First-principles data

N12 predicts that CaBa₂Te₃ (P3̄m1) has a m_e* of 0.36 m_e.
r²SCAN predicts that Sn₆Cu₃Ni₂Co (R3̄) has a mean density of states in a window of roughly ±0.4 eV centred on E_F of 0.479 states/eV per atom, a maximum zone-centre phonon frequency ω_max of the modelled cell of 246.7 cm⁻¹ and a mixing energy relative to NiCuSn₂ and CoCuSn₂ in the P3̄m1 structure of 0.658 meV per atom.
r²SCAN gives NbTi (I4/mmm) a volume of 18 A^3/atom.
HSE gives Al₃TaCo₂ (Cmmm) a calculated band gap of 0.0 eV.